Simulation summary

crystal	symmetry	system	theory	remark	result
Cd$_{2}$Zr$_{5}$C$_{3}$	#166	-	PET-MAD-S 1.6 (machine-learned potential)	-	G$_{VRH}$ 44.46 GPa; Young's modulus E in the Hill approximation 117.9 GPa; c$_{11}$ 228.9 GPa; c$_{12}$ 70.26 GPa; c$_{13}$ 55.46 GPa; c$_{33}$ 199.0 GPa
Lu2InGaC2O2	P3m1	-	SevenNet-0+D3(BJ) (machine-learned potential)	-	c$_{44}$ 27.64 GPa; polycrystalline Poisson's ratio ν (Hill average) 0.359; v$_{L}$ (polycrystal) 4.957 km/s; speed of sound (shear waves, polycrystal) 2.324 km/s; θ$_{D}$ from the mean sound velocity 323.0 K
TiAg$_{2}$MgSe$_{4}$	#82	-	PBEsol	-	V/N 25.3 Å^3/atom
Sc$_{2}$MgGeN$_{4}$	#121	-1% strain applied along the [100] axis	LDA	-	theoretical band-gap energy 2.70 eV
Zn$_{2}$Sn$_{5}$Se$_{3}$Te$_{4}$	#44	-	PET-MAD-S 1.6 (machine-learned potential)	-	formation energy from the elements -0.31 eV atom⁻¹
Co$_{2}$B	#140	-	PBEsol	-	compression modulus 286 GPa
CoYF$_{5}$	#15	-	PET-OMat-S (machine-learned potential)	without LO-TO splitting	top zone-centre optical mode 523 cm-1
Ag4SiCO6	Pm	-	SCAN	-	formation energy from the elements -1.19 eV atom⁻¹